We ran r²SCAN on a Zn atom (neighbours O at 1.93, 1.98, 2.09 and 2.17 Å; nearest metal In at 3.07 Å; 3.97 Å from the defect) at an O vacancy (charge +1; the missing O was bonded to 2 In, 1 Ga and 1 Zn; nearest metals Zn at 1.8 Å, In at 2.0 Å, Ga at 2.1 Å, In at 3.1 Å and Ga at 3.6 Å) in a-InGaZnO4 obtained at a quenching rate of 3 K ps⁻¹ (remark: not checked against measurements; a learned potential made the glass; it may ionize in a larger cell; the isotropic part lacks core polarization; this form is never the stable one in HSE06) and found that its zinc-67 isotropic hyperfine constant is 30.0 MHz, its smallest-magnitude principal value of the ⁶⁷Zn hyperfine tensor is 29.4 MHz, its principal value of A(⁶⁷Zn) with the second-largest magnitude is 29.5 MHz and its principal ⁶⁷Zn hyperfine coupling constant of largest magnitude is 31.1 MHz.
We ran transition-state theory on ωB97M-V//r²SCAN+rVV10 on the reaction [C2H3O2]* + Mo(NtBu)2(NMe2)2 → NMe2* + [C2H3O2]Mo(NtBu)2(NMe2) (Mo(NtBu)2(NMe2)2 = bis(tert-butylimido)bis(dimethylamido)molybdenum) at a full inhibitor layer of acetic acid (bound by AcOH + NH2* → C2H3O2* + NH3; 4.3 per nm²) on amorphous Si3N4 with 4.3×10¹⁴ cm⁻² NH2 and 4.3×10¹⁴ cm⁻² NH (1.16 nm² supercell, gas pressure 10 Pa) (remark: not checked against measurements; an unconfirmed saddle; crowded by its periodic images; its edge-sharing tetrahedra may be unusually reactive; one patch of a glass that a learned potential made; other bonds change too; the slab has a lower form; with estimated vibrations) and found that its log10 of net reaction events per site per second at 150 °C, disregarding competing reactions is -19.9, its log10 of net reaction events per site per second at 250 °C, disregarding competing reactions is -17.1 and its log10 of net reaction events per site per second at 350 °C, disregarding competing reactions is -15.2.